Simulation summary

At the PBE+D3 level, Bi2Sr2MgCu2O8 in I4/mmm (at 1.5 GPa) (remark: doubtful) shows a DOS within ~0.4 eV of E<sub>F</sub> of 0.161 states/eV per atom.
At the SCAN level, monoclinic W<sub>3</sub>NbSe<sub>2</sub>Te<sub>6</sub> in Pm shows a DOS within ~0.4 eV of E<sub>F</sub> of 0.287 states/eV per atom.
According to PBEsol, hexagonal FeWN<sub>2</sub> in P-6m2 has a DOS within ~0.4 eV of E<sub>F</sub> of 0.555 states/eV per atom and a largest atomic spin magnetic moment of 2.392 μ_B.
At the PBEsol level, hexagonal HfV<sub>4</sub>C<sub>3</sub> in P6<sub>3</sub>/mmc shows a DOS within ~0.4 eV of E<sub>F</sub> of 0.689 states/eV per atom.
According to PBEsol, hexagonal NbIr<sub>6</sub>Ge<sub>6</sub> in P6/mmm has a DOS within ~0.4 eV of E<sub>F</sub> of 0.419 states/eV per atom.
At the PBEsol level, rhombohedral Zr<sub>3</sub>O in R32 (+1.5% shear strain between [0001] and [1-100]) shows a DOS within ~0.4 eV of E<sub>F</sub> of 0.638 states/eV per atom, a strain energy of 0.959 meV atom⁻¹ and a shear stress of 1.139 GPa.
According to PBEsol, trigonal Ag<sub>2</sub>Cu<sub>7</sub>Sn<sub>3</sub> in P3m1 has a DOS within ~0.4 eV of E<sub>F</sub> of 0.234 states/eV per atom.
According to r2SCAN+rVV10, HgSn2Zn3O6 in Pmm2 (at 6 GPa) (remark: doubtful) has a DOS within ~0.4 eV of E<sub>F</sub> of 0.082 states/eV per atom.
At the PBE level, monoclinic TiVCo<sub>2</sub>Si<sub>2</sub> in P2<sub>1</sub>/m shows a DOS within ~0.4 eV of E<sub>F</sub> of 0.789 states/eV per atom.
According to vdW-DF-C09, trigonal HfTaNbC<sub>3</sub> in P-3m1 (P-3m1 order with 33% unlike pairs) has a DOS within ~0.4 eV of E<sub>F</sub> of 0.301 states/eV per atom.
According to r²SCAN, rhombohedral ZrNb<sub>5</sub>N<sub>6</sub> in R32 has a DOS within ~0.4 eV of E<sub>F</sub> of 0.280 states/eV per atom.
At the PBE level, orthorhombic ScTaGa<sub>2</sub> in Pmn2<sub>1</sub> shows a DOS within ~0.4 eV of E<sub>F</sub> of 0.548 states/eV per atom.
According to PBEsol, tetragonal Be<sub>12</sub>Mn in I4/mmm has a DOS within ~0.4 eV of E<sub>F</sub> of 0.194 states/eV per atom, a spin polarisation in the vicinity of the Fermi level of -19.31 % and a largest atomic spin magnetic moment of 1.586 μ_B.
At the LAK level, orthorhombic PdNi<sub>5</sub>GeSi<sub>5</sub> in Pmm2 shows a DOS within ~0.4 eV of E<sub>F</sub> of 0.261 states/eV per atom.
At the WC level, hexagonal MoC in P6<sub>3</sub>/mmc (on the lattice of MoN) shows a DOS within ~0.4 eV of E<sub>F</sub> of 0.351 states/eV per atom.
According to BLYP, monoclinic CoZnO<sub>2</sub> in Cm (-1% biaxial strain in the (001) plane) (remark: doubtful) has a DOS within ~0.4 eV of E<sub>F</sub> of 0.372 states/eV per atom and a spin polarisation in the vicinity of the Fermi level of -95.20 %.
According to r2SCAN+D3(BJ)-ATM, monoclinic ordered Hf<sub>1.5</sub>Zr<sub>0.5</sub>N in Cc has a DOS within ~0.4 eV of E<sub>F</sub> of 0.404 states/eV per atom.
At the GFN1-xTB (tight binding) level, orthorhombic TaW<sub>3</sub>Se<sub>8</sub> in Imm2 shows a DOS within ~0.4 eV of E<sub>F</sub> of 0.286 states/eV per atom.
According to r²SCAN, trigonal Hf<sub>4</sub>ZrNbN<sub>6</sub> in P3m1 (+1.5% biaxial strain in the (0001) plane) has a DOS within ~0.4 eV of E<sub>F</sub> of 0.311 states/eV per atom, a strain energy of 7.116 meV atom⁻¹ and an average in-plane stress (tensile positive) of 6.587 GPa.
According to PBE, monoclinic WVSe<sub>4</sub> in P2<sub>1</sub>/c (no spin) has a DOS within ~0.4 eV of E<sub>F</sub> of 0.801 states/eV per atom and a ΔE with respect to the FM-initialized state of 189.1 meV per V atom.
At the PBEsol level, hexagonal Na<sub>5</sub>LiSe<sub>6</sub> in P-62m (-1.6% uniaxial strain along [001]) shows a DOS within ~0.4 eV of E<sub>F</sub> of 0.290 states/eV per atom, a strain energy of 0.777 meV atom⁻¹ and a longitudinal stress in uniaxial tension (+) or compression (−) of -0.581 GPa.
According to PBE, tetragonal Ta<sub>3</sub>W<sub>2</sub>Cr<sub>3</sub>N<sub>4</sub> in P4mm has a DOS within ~0.4 eV of E<sub>F</sub> of 0.383 states/eV per atom.
At the PBEsol level, trigonal Si<sub>6</sub>CGe<sub>5</sub> in P3m1 (+1.5% biaxial strain in the (0001) plane) shows a DOS within ~0.4 eV of E<sub>F</sub> of 0.088 states/eV per atom and an average in-plane stress (tensile positive) of 2.782 GPa.
At the LDA level, Sn2Si4C3Ge3 in Cm shows a DOS within ~0.4 eV of E<sub>F</sub> of 0.153 states/eV per atom.
According to PBEsol, CoIn2 in C2/c (remark: doubtful) has a DOS within ~0.4 eV of E<sub>F</sub> of 0.832 states/eV per atom.
At the RPBE level, Ti8C5 in R-3m shows a DOS within ~0.4 eV of E<sub>F</sub> of 0.509 states/eV per atom.
According to PBEsol, tetragonal NbS<sub>2</sub> in I4<sub>1</sub>/a has a DOS within ~0.4 eV of E<sub>F</sub> of 0.388 states/eV per atom.
According to optB86b-vdW, VMoGe4 in P21/m (-2% uniaxial strain along [100]) has a DOS within ~0.4 eV of E<sub>F</sub> of 0.441 states/eV per atom.
According to r²SCAN, tetragonal Co<sub>3</sub>NiSi<sub>8</sub> in I4/mmm (+1.5% uniaxial strain along [110], other dimensions held) has a DOS within ~0.4 eV of E<sub>F</sub> of 0.264 states/eV per atom.
According to SCAN, monoclinic Nb<sub>6</sub>C<sub>5</sub> (+4.5% biaxial strain in the (010) plane) has a DOS within ~0.4 eV of E<sub>F</sub> of 0.336 states/eV per atom.
According to r²SCAN, rhombohedral CaMn<sub>4</sub>O<sub>8</sub> in R-3m (+1% biaxial strain in the (0001) plane) has a DOS within ~0.4 eV of E<sub>F</sub> of 0.260 states/eV per atom, a spin polarisation in the vicinity of the Fermi level of -92.59 % and a largest atomic spin magnetic moment of 2.451 μ_B.
According to r²SCAN, hexagonal Nb<sub>3</sub>AlC<sub>2</sub> in P6<sub>3</sub>/mmc (-2% biaxial strain in the (0001) plane) has a DOS within ~0.4 eV of E<sub>F</sub> of 0.214 states/eV per atom, a strain energy of 14.15 meV atom⁻¹ and an average in-plane stress (tensile positive) of -9.047 GPa.